Calculated properties

Formula  Space group  System  Theory  Net spin moment of the cell [μB]  Largest spin moment on one atom [μB]
ScSbO₄  P2₁/c, #14  neutral vacancy on the Sb sublattice, 24-atom cell  TASK  5  1.060
CaCr2Se4  P2/m  S substituting for Se (4-fold site), 1 in 16  r²SCAN+rVV10  24  3.080